First-principles data

According to GGA-PBEsol, a Te substitutional on As in chalcopyrite As2MgSi (site fraction 1/16) has a substitutional energy of 0.97 eV. At the DFT-LDA level, a 2D sheet of BN (Fmm2, no. 42) (layer count 1) shows a valence band maximum below the vacuum level of 6.13 eV. At the GGA-PBE level, the (001) surface of GeNi2Si (P2_1/m, no. 11) (11.3-Å-thick slab) shows a work function Φ of 4.25 eV. At the SevenNet-l3i5 (machine-learned potential) level, RuNiGe2 (Pmn21) shows a compression modulus of 161 GPa. According to r²SCAN, Sn3Ge3P5N3 (P-6) (remark: doubtful: the cell and its end members may not have kept one structure) has a mixing energy relative to Sn3Ge3N8 and Sn3Ge3P8 in the P-6 structure of 299.3 meV per atom. According to DFT-LDA, Br5Cl3TaY (P1, no. 1) has an electron band mass of 1.75 m0. At the r²SCAN level, a neutral W monovacancy (site 2 of 2) in MoSi8W3 (P2/m, no. 10) (24-atom host supercell, chemical potentials taken from the elemental phases) shows an E_form of 3.39 eV. According to r²SCAN, the (110) surface of modified-fluorite O2Ru (5.1-Å-thick slab) has a work function Φ of 4.87 eV. When O2Ru (tetragonal, P42/mnm) is measured, the work function is 5.2 eV. According to HSE, the (100) surface of BeZnSnGeP4 (I-4) (13.5 Å film) has a calculated minimum direct energy gap of 0.667 eV. According to GGA-PBE, a neutral Ge monovacancy (site 3 of 5) in Ge5N8Si (Pm, no. 6) (28-site supercell) has a total magnetic moment per cell of 4.001 μ_B and a highest spin magnetic moment among all atomic sites of 0.604 μ_B. According to HSE06@PBE, the (100) surface of Ag3BrCl2 (Immm, no. 71) (8.0-Å-thick slab) has a calculated minimum direct energy gap of 2.563 eV. At the r²SCAN level, Ti substituting for Ta (site 2 of 2) in YLuTa2O8 (P2) (1 in 4) shows an a of 5.070 angstrom, a cell parameter along the b axis of 5.404 angstrom, a lattice parameter c of 5.280 angstrom, an average distance from the dopant site to its 6 nearest neighbors of 2.029 angstrom and a change in cell volume per atom of -1.180 %.